MnS4Sb2 in R-3m by r2SCAN+rVV10 -> B0 41 GPa
magnesite (CMgO3) in R-3c by DFT-r2SCAN -> B0 117 GPa [observed: bulk modulus 102.8 GPa (magnesite, 298 K)]
BiLaLiSn in P4/nmm by r2SCAN+rVV10 -> B0 45 GPa
Ge5N8Zn2 in Cmc21 by DFT-r2SCAN -> B0 168 GPa
TcTi3Zr5 in R3 by DFT-r2SCAN -> B0 100 GPa
CaRb2SnTe4 in I-42m by r2SCAN+rVV10 -> B0 19 GPa
Al3Ge2IrRe2 in P4mm by DFT-r2SCAN -> B0 210 GPa
Co2Cr3NSi in Fd-3m by DFT-PBEsol -> B0 254 GPa